Calculated properties

[rev-vdW-DF2] NbSn2PtTe2Se6 (P-1) (remark: doubtful: the cell and its end members may not have kept one structure): energy of mixing from NbSn2PtTe8 and NbSn2PtSe8 in the P2/m structure = 4.730 meV/atom